DFT results

Q: What does rev-vdW-DF2 give for the decomposition of surface-bound CH2CHCH2 to surface-bound CH2CHCH and hydrogen adatom on Ir(100)?
A: The stretched C-H bond length in the TS geometry (bond breaking) is 1.51 Å, the magnitude of the imaginary frequency at the transition state in the rigid-slab approximation is 772 1/cm, the net Bader charge of the adsorbate at the transition state is -0.17 e and the ZPE difference between transition state and initial state is -0.13 eV.